r2SCAN gives Sc5Ru4Cu (P4/mmm) a compression modulus of 135 GPa.

r2SCAN gives CeRu2P2 (I4/mmm) a compression modulus of 141 GPa.

r2SCAN predicts that TiMo2 (I4/mmm) has a compression modulus of 203 GPa.

r2SCAN predicts that Y4Fe2Ga5 (P2/m) has a compression modulus of 72 GPa.